Simulation summary

ZnS–ZnSe alloy (50% ZnSe) doped with Na to 10^17 cm⁻³, grown at 775 °C, anion share 1 and a hydrogen partial pressure of 10^−1 bar, with a post-growth anneal at 500 °C by our DFT code (r²SCAN) (remark: hydrogen from H2 or its compound with the anion, whichever gives it the lower chemical potential) → log10 of the p-type carrier density in 1/cm³ 16.94, supersaturation Δμ -0.238 eV
180 °C-grown CuI + 10% CuBr alloy (anion share 0.72, S dopant at 10^15 atoms/cm³) by VASP (PBEsol with hybrid band edges) → log10 of the p-type carrier density in 1/cm³ 18.36, acceptor depth 0.354 eV, log10 of the compensating charge concentration in cm⁻³ 16.41, log10 of the solubility limit in cm⁻³ 16.36, supersaturation Δμ -0.0617 eV
germanium-doped AlSb with a dopant concentration of 10^19.45 cm⁻³, annealed at 450 °C after growth at 700 °C, an anion share of 0 and a hydrogen partial pressure of 10^−1 bar by VASP (PBEsol) → log10 of the p-type carrier density in 1/cm³ 19.45, log10 of the compensating charge concentration in cm⁻³ 16.42, log10 of the solubility limit in cm⁻³ 20.12, supersaturation Δμ -0.278 eV
GaP, doped with 10^18.7 cm⁻³ Be, grown at 1000 °C with anion share 0.5 by our DFT code (r²SCAN) → log10 of the p-type carrier density in 1/cm³ 18.69, acceptor depth 0.0392 eV, supersaturation Δμ -0.823 eV
SnS with 10% SnSe, doped with 10^18.55 cm⁻³ Na, grown at 400 °C with anion share 0.85 by VASP (PBEsol) → log10 of the p-type carrier density in 1/cm³ 19.17, acceptor depth 0.00140 eV, log10 of the solubility limit in cm⁻³ 20.28, supersaturation Δμ -0.419 eV
cubic (3C) SiC with aluminum doping of 10^18.05 cm⁻³, grown at 1400 °C and anion share 1 by VASP (PBEsol with hybrid band edges) → log10 of the p-type carrier density in 1/cm³ 17.96, log10 of the compensating charge concentration in cm⁻³ 13.81, log10 of the solubility limit in cm⁻³ 18.99, supersaturation Δμ -0.529 eV
10^17.55 cm⁻³ Cu-doped ZnTe from growth at 800 °C and anion share 0.85 by VASP (PBEsol) → log10 of the p-type carrier density in 1/cm³ 18.85, log10 of the compensating charge concentration in cm⁻³ 12.21, log10 of the solubility limit in cm⁻³ 20.43, supersaturation Δμ -0.984 eV
10^19 cm⁻³ Zn-doped AlSb from growth at 450 °C and anion share 0.5 by VASP (PBEsol with hybrid band edges) → log10 of the p-type carrier density in 1/cm³ 18.99, acceptor depth 0.0335 eV, log10 of the solubility limit in cm⁻³ 18.79, supersaturation Δμ 0.0593 eV
10^19.6 cm⁻³ Ag-doped SnSe from growth at 495 °C and anion share 1 by VASP (PBEsol with hybrid band edges) → log10 of the p-type carrier density in 1/cm³ 19.58, log10 of the compensating charge concentration in cm⁻³ 17.58, supersaturation Δμ 0.113 eV
10^20.04 cm⁻³ Be-doped GaSb from growth at 700 °C and anion share 1 by HSE (33% exact exchange) defect energies in mass action → log10 of the p-type carrier density in 1/cm³ 20.03, log10 of the solubility limit in cm⁻³ 20.14, supersaturation Δμ -0.0494 eV
diamond (C), doped with 10^18.45 cm⁻³ B, grown at 1700 °C by VASP (PBEsol) → log10 of the p-type carrier density in 1/cm³ 17.14, log10 of the solubility limit in cm⁻³ 20.32, supersaturation Δμ -1.50 eV
Si, doped with 10^20.1 cm⁻³ Ga, grown at 800 °C by VASP (PBEsol) → log10 of the p-type carrier density in 1/cm³ 20.10, log10 of the compensating charge concentration in cm⁻³ 13.54